DFT results

r²SCAN predicts that Ba3Pt8Au [R3m, no. 160] has an ε″ (interband, 3 eV) of 13 and an ε″ (interband, 5 eV) of 7.5.
r²SCAN predicts that FePt3 [P63/mmc, no. 194] has an ε″ (interband, 3 eV) of 17 and an ε″ (interband, 5 eV) of 6.4.
r²SCAN predicts that Y2NiRu [Amm2, no. 38] has an ε″ (interband, 0.5 eV) of 72, an ε″ (interband, 0.75 eV) of 50, an ε″ (interband, 1 eV) of 38, an ε″ (interband, 1.25 eV) of 33, an ε″ (interband, 1.5 eV) of 28 and an ε″ (interband, 2 eV) of 22.
r²SCAN gives SrMg9Al2 [I41/amd, no. 141] an ε″ (interband, 3 eV) of 5.6 and an ε″ (interband, 5 eV) of 1.3.
r²SCAN gives Ca2Rh4ZnAs3 [P-4m2, no. 115] an ε″ (interband, 0.5 eV) of 46, an ε″ (interband, 0.75 eV) of 38, an ε″ (interband, 1 eV) of 32, an ε″ (interband, 1.25 eV) of 31, an ε″ (interband, 1.5 eV) of 21 and an ε″ (interband, 2 eV) of 16.
r²SCAN gives Sr2Au4In2Al [I4/mmm, no. 139] an ε″ (interband, 3 eV) of 9.0 and an ε″ (interband, 5 eV) of 4.0.
r²SCAN gives PrScGe [I4/mmm, no. 139] an ε″ (interband, 0.5 eV) of 18, an ε″ (interband, 0.75 eV) of 15, an ε″ (interband, 1 eV) of 18, an ε″ (interband, 1.25 eV) of 15, an ε″ (interband, 1.5 eV) of 19 and an ε″ (interband, 2 eV) of 18.
r²SCAN predicts that Sc8P3Te3S [R-3m, no. 166] has an ε″ (interband, 0.5 eV) of 35, an ε″ (interband, 0.75 eV) of 17, an ε″ (interband, 1 eV) of 12, an ε″ (interband, 1.25 eV) of 9.4, an ε″ (interband, 1.5 eV) of 8.0 and an ε″ (interband, 2 eV) of 8.7.
r²SCAN predicts that CaSc2Zn6 [P6/mmm, no. 191] has an ε″ (interband, 3 eV) of 7.9 and an ε″ (interband, 5 eV) of 8.2.
r²SCAN predicts that AmPd2 [Fd-3m, no. 227] has an ε″ (interband, 0.5 eV) of 44, an ε″ (interband, 0.75 eV) of 34, an ε″ (interband, 1 eV) of 35, an ε″ (interband, 1.25 eV) of 26, an ε″ (interband, 1.5 eV) of 30 and an ε″ (interband, 2 eV) of 24.
r²SCAN predicts that Gd2IrPb [P4/mmm] has an ε″ (interband, 0.5 eV) of 47, an ε″ (interband, 0.75 eV) of 44, an ε″ (interband, 1 eV) of 47, an ε″ (interband, 1.25 eV) of 34, an ε″ (interband, 1.5 eV) of 25 and an ε″ (interband, 2 eV) of 21.
r²SCAN gives ullmannite-type NiSbSe an ε″ (interband, 3 eV) of 22 and an ε″ (interband, 5 eV) of 9.0.